Simulation summary

ordered Hf0.5Ti0.5GeTe4 [Cm, #8], two-dimensional structure, 2 layers by rVV10 => average nearest-neighbor distance 2.768 Å, separation of the outermost nuclei along the surface normal 15.47 Å, average spacing between adjacent layers 8.114 Å
InScZnO4 [R3m], (11-20) surface, 8.5 Å film by DFT (PBEsol) => average nearest-neighbor distance 1.991 Å, z_max − z_min of the slab's atomic positions 6.986 Å, shortest interatomic distance 1.883 Å
ZrTi5N6 [C2/m], (100) surface, 19.2 Å film by DFT (PBEsol) => average nearest-neighbor distance 2.083 Å, z_max − z_min of the slab's atomic positions 17.32 Å, shortest interatomic distance 2.027 Å
FePS3 [C2/m, #12], two-dimensional structure, 1 layer by rev-vdW-DF2 => average nearest-neighbor distance 2.134 Å, separation of the outermost nuclei along the surface normal 3.134 Å, unit-cell edge length a 5.863 Å
CdTe, (110) film, about 9 Å thick, with Se for the outermost Te by DFT (PBEsol) => average nearest-neighbor distance 2.656 Å, separation of the outermost nuclei along the surface normal 6.833 Å, substituent–host NN distance in the slab 2.609 Å
Si2N2O, (110)-oriented film, about 14 Å thick, with As for the outermost N by DFT (LDA) => average nearest-neighbor distance 1.701 Å, separation of the outermost nuclei along the surface normal 14.18 Å, substituent–host NN distance in the slab 2.317 Å
iridium nickel silicide (IrNiSi2) [Pmc2_1, #26], (010) face, 12.0 Å film by DFT (PBE) => average nearest-neighbor distance 2.329 Å, z_max − z_min of the slab's atomic positions 10.82 Å, shortest interatomic distance 2.313 Å
ordered WGe0.5Si1.5 [Amm2, #38], (010) face, 6.9 Å film by DFT (PBEsol) => average nearest-neighbor distance 2.533 Å, z_max − z_min of the slab's atomic positions 5.058 Å, shortest interatomic distance 2.467 Å